compound  symmetry  system  functional  remark  principal component of A(¹⁷O) with the smallest absolute value [MHz]  principal component of A(¹⁷O) with the second-largest magnitude [MHz]  ¹⁷O principal hyperfine coupling constant (largest in magnitude) [MHz]  core-polarization contribution to the ¹⁷O isotropic hyperfine coupling constant [MHz]
m-ZrO₂  -  gallium-gallium pair (Ga_Zr–Ga_Zr), charge -1, spin 1/2, about C1 symmetry, nucleus: O with 1 Ga at 1.91 Å and 2 Zr at 2.10 to 2.13 Å, 2.77 Å from the atom with the most spin  DFT-HSE06  this charge is never the stable one  0.06  0.36  -9.99  2.49
alpha-Al₂O₃  -  calcium-hydrogen pair (Ca_Al–Hᵢ), charge +2, spin 1, about C1 symmetry, nucleus: O with 3 Al at 1.86 to 1.94 Å and 1 Ca at 2.15 Å, 2.15 Å from the atom with the most spin  DFT-HSE06  -  0.00  0.23  -98.3  27.3
MgO  Fm-3m  Cr on Mg's site, charge +2, spin 1, about C2h symmetry, nucleus: O with 6 Mg at 2.09 to 2.12 Å, 3.62 Å from the atom with the most spin, mean of 4 alike  DFT-HSE06  -  0.08  -0.12  -0.64  -0.04
hafnium oxide HfO₂  Pca2₁  strontium-yttrium pair (Sr_Hf–Y_Hf), charge 0, spin 1/2, about C1 symmetry, nucleus: O with 2 Hf at 2.10 to 2.12 Å, 1 O at 2.33 Å and 1 Sr at 2.47 Å, with the most spin  DFT-HSE06  a lower, rearranged state exists; the electron may be partly the host's own  57.9  59.3  -269  93.3